Simulation summary

clean Si0.5Ge0.5(001)-2×1, band of the umbrella of GeH3 bonded to Si (one mode per cell) at the reacting site after the step GeH4(g) → GeH3* + H* (at the two atoms of one dimer (bare Si and bare Si)), 2.5 nm² cell by rev-vdW-DF2 (remark: not checked against measurements; the product may have lower forms) -> infrared intensity (per cell, field normal to the surface) 88 km/mol
Cu (Fm-3m), free-standing (111) nanofilm (thickness 3.1 nm), 15 atomic layers, 300 K, current along [10-1] by RPBE on rescaled r2SCAN geometries (remark: not checked against measurements) -> ballistic conductance per width (Fermi level shifted by -0.2 eV) 44.6 G₀/nm, ballistic conductance per width (Fermi level shifted by -0.1 eV) 45.1 G₀/nm, ballistic conductance per width (Fermi level shifted by +0.1 eV) 45.8 G₀/nm, ballistic conductance per width (Fermi level shifted by +0.2 eV) 46.0 G₀/nm
the aqueous reaction H2O + SiF(OH)2(CH2SiH3) → SiH3(CH3) + SiF(OH)3, undissociated molecules at 1 mol/L in pure water, no explicit solvent by PBE0-D3(BJ)/SMD//B3LYP-D4 (remark: checked against only a few measurements) -> Gibbs energy of reaction at 25 °C -85.3 kJ/mol
amorphous In-Ga-Zn oxide (In:Ga:Zn = 2:1:3), O atom (bonded to 1 In, 1 Ga and 1 Zn; 2.91 Å from the defect) at interstitial H (charge -1; as H on metal; nearest metals Zn at 1.7 Å, In at 2.0 Å, Zn at 3.0 Å, In at 3.0 Å and Zn at 3.5 Å) by LAK on r2SCAN geometries (remark: such values missed their lab check; a learned potential made the glass; usually not the lowest form at this charge) -> quadrupole coupling C_Q of ¹⁷O 4.37 MHz
interstitial O2 molecule in a-InGaZnO of composition In:Ga:Zn = 1:3:6, at a site beside a void where it rests at charge 0 as a triplet O2 molecule, with O bonded to Zn at 2.32 Å, and O bonded to no metal by HSE06 (relaxed in HSE06) (remark: a learned potential made the glass; not checked against measurements, and a related check on crystals missed; one site in one model; includes a lasting rearrangement of the glass) -> transition level below conduction band (0/-2) 0.96 eV, transition level below conduction band (-1/-2) 0.74 eV
H_i defect in amorphous Ga-Zn oxide, cation ratio Ga:Zn = 2:1, 32 sampled sites that can trap electrons, Fermi level at the conduction band minimum by DD-PBE0 (remark: a learned potential made the glass) -> share of sites whose stable charge is -1 97 %, share of sites whose stable charge is +1 3 %
Br-adsorbed Ru(0001) (θ = 11.9 Br/nm², initially adsorbate-free surface), reaction HBr(g) → Br(surface) + 1/2 H2(g), 0.76 nm² cell by rev-vdW-DF2//r2SCAN+rVV10 (remark: r2SCAN+rVV10 missed its lab check; a rebuilt layer, which a real surface needn't reach) -> mean reaction energy (from zero up to this coverage) -0.95 eV
wurtzite GaN with In on 33.3% of the cation sites, (0001) film at +1% biaxial strain, one quasi-random Ga32In16N48 cell, single domain by r2SCAN+rVV10 (remark: this method missed its lab check) -> piezoelectric constant d33,f of a clamped film (along its normal) 3.63 pm/V